DFT results

Formula	Space group	System	Method	Remark	Result
MgHfO3	R3c	-	hybrid DFT (HSE06)	without LO-TO splitting	highest zone-center phonon 767 cm-1
Ho2CF2	P-3m1	-	HSE06+D3	-	volume 14.0 Å³/atom
Ruddlesden-Popper Ba2ZrO4	I4/mmm	-	DFT (r2SCAN)	-	lattice thermal conductivity in its best direction at 300 K by the Boltzmann equation in r2SCAN 3.93 W/(m K)
Ag2InGaS4	I-4	-	hybrid DFT (HSE06)	-	calculated least direct gap 1.83 eV; calculated band gap with spin-orbit coupling 1.82 eV
Ni4TiGeO8	F-43m	temperature: 300, mass of: Ti, mass: 72.6	Boltzmann equation in r2SCAN+U, with Ti's mass set to 72.6	-	mean width of the phonons, as a share of their frequency, at 300 K by the Boltzmann equation in r2SCAN+U, with one element's mass changed 1.20 %; share of the lattice thermal conductivity that is tunnelling between modes at 300 K by the Boltzmann equation in r2SCAN+U, with one element's mass changed 1.78 %; share of the heat-carrying phonons' scattering that is by four-phonon collisions at 300 K by the Boltzmann equation in r2SCAN+U, with one element's mass changed 3.2 %; free path beyond which half of the heat is carried at 300 K by the Boltzmann equation in r2SCAN+U, with one element's mass changed 155.9 nm
BiCuO2	P21/m	-	HSE06+D3	-	calculated band gap 1.92 eV
MgCdO2	R-3m	-	DD-r2SCANH with spin-orbit coupling	-	calculated band gap 3.97 eV
Sc2GeTe4	C2/m	-	hybrid DFT (HSE06)	-	calculated least direct gap 1.27 eV; calculated band gap with spin-orbit coupling 0.69 eV